DFT results

When Sc₄C₂F₃ (space group #164) is calculated with DFT-r2SCAN, the calculated band-gap energy is 0.0 eV.